Computed values

GdCo2Ge2 in No. 139
functional: r2SCAN
formation enthalpy: -0.53 eV per atom

FeIrO4 in No. 109
functional: r2SCAN
remark: doubtful
formation enthalpy: -1.17 eV per atom

Zr4ZnCdC in No. 2
functional: SOGGA
remark: doubtful: it includes the strain energy of another functional's geometry
formation enthalpy: -0.39 eV per atom

Cu2Al2SeTe3 in No. 5
functional: SG4
formation enthalpy: -0.31 eV per atom

InC4O2F2 in No. 2
functional: rMS-RPBEl
remark: doubtful: it includes the strain energy of another functional's geometry
formation enthalpy: -0.70 eV per atom

NaGaSi in No. 129
functional: LDA
formation enthalpy: -0.03 eV per atom

TiTaRu2Al4 in No. 99
functional: optB86b-vdW
formation enthalpy: -0.33 eV per atom

HfSnSe4 in C2/m
functional: RPA@r2SCAN
formation enthalpy: -0.90 eV per atom

Mo2Re2S7Se in No. 156
functional: rVV10
formation enthalpy: -0.61 eV per atom

AcFeO6Cl in No. 149
functional: PBEsol
formation enthalpy: -1.21 eV per atom

Os2Al3Ga in No. 5
functional: WC
formation enthalpy: -0.44 eV per atom

Cd6SSe3Te2 in No. 156
functional: r2SCAN
formation enthalpy: -0.55 eV per atom

In3Ga2Sb5 in I-4m2
functional: PBEsol
formation enthalpy: -0.08 eV per atom

ZrPt2Se6 in No. 12
functional: r2SCAN+D3(BJ)
formation enthalpy: -0.78 eV per atom

BaInCuTe2Se in No. 36
functional: PBEsol
formation enthalpy: -0.74 eV per atom

ScTi2VO6 in No. 146, R3 ordered phase, 88% dissimilar pairs
functional: mBEEF
remark: doubtful: it includes the strain energy of another functional's geometry
formation enthalpy: -3.19 eV per atom